Simulation summary

| Formula | Symmetry | Case | Theory | Remark | Result | measured |
|---|---|---|---|---|---|---|
| In₂CO | P3m1, no. 156 | - | SevenNet-l3i5 (machine-learned potential) | - | enthalpy of formation -0.2 eV per atom | - |
| ordered Ga₀.₅Al₀.₅N | P3m1, no. 156 | - | PBE0@PBE | - | theoretical largest E_g near the Fermi energy 4.890 eV; theoretical HOMO-LUMO gap 4.890 eV | - |
| HfSc₃N₄ | Pm-3m, no. 221 | - | WC | doubtful: it includes the strain energy of another functional's geometry | energy of mixing ΔE_mix (reference states: HfN and ScN, both in space group Fm-3m) -76.19 meV/atom | - |
| InGaNAs | R3m, no. 160 | neutral antisite As on the Ga sublattice, 28-atom cell, from the pure elements | optB88-vdW | doubtful: it includes the strain energy of another functional's geometry | formation energy E_f 2.3 eV | - |
| rock-salt HfC (110) | - | 6.5 Å film | LDA | - | D(E) averaged from about 0.2 eV below to about 0.2 eV above E_F 0.266 states/eV per atom | - |
| ordered GaTe₀.₅Se₀.₅ | P3m1, no. 156 | two-dimensional crystal, 3 layers | PBE+D3(BJ) | doubtful | ionization energy 5.2 eV | - |
| wurtzite GaAs (10-10) | - | 6.9 Å film | PBE+D3(BJ) | - | electron affinity 3.9 eV | GaAs (cubic, F-43m): electron affinity 4.07 eV |
| VSe2 | P-3m1 | - | PBE+D3(BJ) | not the ground state | enthalpy of formation -0.7 eV per atom | - |
| Mn₃CuAs₂ | P4mm, no. 99 | - | PET-OMat-S (machine-learned potential) | - | incompressibility 127 GPa | - |
| ordered Sn₀.₅Ge₀.₅O | P4mm, no. 99 | - | HSEsol | - | theoretical bandgap energy 1.5 eV | - |
| PtTe | R-3m | (10-11) surface, 13.5 Å film | PBE | doubtful: it includes the strain energy of another functional's geometry | surface energy γ 0.7 J m⁻² | - |
| TiS | P6₃/mmc, no. 194 | - | r2SCAN | - | D(E) averaged from about 0.4 eV below to about 0.4 eV above E_F 0.612 states/eV per atom | - |
| Ti₂CN (10-10) | R-3m, no. 166 | 5.2 Å film | r2SCAN | - | WF 4.0 eV | - |
| Y₂ScAlO₆ | P-6m2, no. 187 | neutral interstitial H atom, 30-atom cell | PBEsol | - | largest atomic shift in the host crystal 0.082 Å | - |
| HfTaNbC₃ | Imm2, no. 44 | neutral vacancy on the Hf sublattice, 30-atom cell | rev-vdW-DF2 | - | D(E) averaged from about 0.4 eV below to about 0.4 eV above E_F 0.261 states/eV per atom | - |
| Bi₂Sb₂S₃Te₃ | Cm, no. 8 | two-dimensional crystal, 1 layer | PET-OMat-S+D3(BJ) (machine-learned potential) | - | energy of cleavage 0.3 J m⁻² | - |